Calculated properties

crystal	case	method	remark	adsorption energy before reaction (negative if bound) [eV]	reaction energy (from the separated reactants to the separated products) [eV]	reaction energy (from the separated reactants to the adsorbed products, before desorption) [eV]	desorption energy of the gaseous product [eV]
α-cristobalite SiO2(101) with 4.9 F atoms per nm²	ligand transfer F* + GaCl3 → Cl* + GaFCl2, which hands Cl to a top Si atom (originally bonded to 3 O and 1 F), surface area of 1.63 nm² per cell	rev-vdW-DF2//r2SCAN+rVV10	not checked against measurements	-0.37	0.82	0.37	0.46